HSE06 gives SrIr2O6 (space group P-31m, #162) a theoretical band gap E_g of 1.35 eV.
r2SCAN+U predicts that MgMnGa2O6 (space group R3, #146) has a net magnetization of 0.00 Bohr magnetons per atom.
r²SCAN predicts that MnNiPtAl (space group F-43m) has a CIELAB lightness of 71, a redness (a*) of 2, a color parameter b* of -1 and a chroma in the CIE L*a*b* colour space of 2.
r²SCAN predicts that K3YIr2O9 (space group P63/mmc, #194) has an enthalpy of formation of -1.71 eV/atom.
HSE06 predicts that Fr2NaPuCl6 (space group Fm-3m, #225) has a theoretical min. direct gap of 3.77 eV.
r²SCAN predicts that Zr4MnCu3 (space group P4/mmm, #123) has a N_4d(E_F) of Zr in states/(eV·Zr atom) of 0.71, a N_3d(E_F) of Mn in states/(eV·Mn atom) of 0.61 and a N_3d(E_F) of Cu in states/(eV·Cu atom) of 0.11.
r2SCAN+U gives Na2CeYF8 (space group I-4m2, #119) a volume magnetization μ_0M of 0.070 T.
r²SCAN gives Ca4CoSn8 (space group Pmm2, #25) an ω_p of 3.52 eV, an rms electron group velocity at E_F of 5.05 ×10⁵ m/s, a ρ_0λ product of 22.4 ×10⁻¹⁶ Ω m², an ω_p,min of 1.87 eV, a maximum plasma energy ħω_p of 4.34 eV and a ρλ product along the best axis of 15.2 ×10⁻¹⁶ Ω m².